Computed values

Q: What does MACE-MPA-0 (machine-learned potential) give for CuNi<sub>4</sub>Rh<sub>5</sub> (P4/mmm)?
A: The bulk modulus B is 201 GPa.

Task: estimate the DFT-r2SCAN result for C<sub>2</sub>In<sub>2</sub>NbZr<sub>3</sub> (P3m1).
Answer: bulk modulus B 132 GPa

Q: What does SevenNet-l3i5 (machine-learned potential) give for Co<sub>2</sub>Ni<sub>2</sub>RuSi<sub>10</sub> (R3m)?
A: The bulk modulus B is 172 GPa.

Q: What does DFT-PBEsol give for C<sub>5</sub>Si<sub>4</sub>Sn (P3m1)?
A: The bulk modulus B is 198 GPa.

Q: What does rVV10 give for R-niobium(V) oxide (C2/m)?
A: The bulk modulus B is 152 GPa.

Measurements on Eu (Im-3m) find a bulk modulus of 8.3 GPa.
Task: estimate the HSE12s result for europium (Eu) (P6<sub>3</sub>/mmc).
Answer: bulk modulus B 11 GPa

Q: What does MACE-MPA-0 (machine-learned potential) give for Cu<sub>5</sub>Ru<sub>3</sub>Ti<sub>8</sub> (P4mm)?
A: The bulk modulus B is 142 GPa.

Q: What does MACE-MPA-0+D3(BJ) (machine-learned potential) give for C<sub>4</sub>H<sub>20</sub>B<sub>4</sub>Br<sub>2</sub>N<sub>2</sub>O<sub>6</sub> (P-1) (under 3 GPa pressure)?
A: The bulk modulus B is 30 GPa.